RbLiPbF6 (P312) by BLYP -> calculated min. direct gap 2.889 eV
ScZrP2 (R-3m), -2.4% uniaxial deformation along [0001] by r2SCAN meta-GGA -> lattice constant a 3.769 Å, c-axis length 17.98 Å, calculated density 4.463 g/cm³, average distance from each atom to its closest neighbor 2.640 Å, shortest center-to-vertex distance in the P coordination polyhedron 2.638 Å, maximum distance from P to its first-shell neighbors 2.646 Å
Ca2MnBiO6 (C2/m), -2.4% [010] uniaxial strain, lateral dimensions fixed by r2SCAN meta-GGA -> density of electronic states g(E) within roughly 0.2 eV on either side of the Fermi level 0.178 states/eV per atom, spin polarization near the Fermi level 4.24 %, maximum spin magnetic moment on a single atom 2.909 Bohr magnetons, energy difference ΔE with respect to the unstrained lattice 6.222 meV/atom, axial stress under uniaxial loading (tensile positive) -6.342 GPa
Be2Si2P3Bi (C2) by GGA-PBEsol -> ΔEf -0.1 eV/atom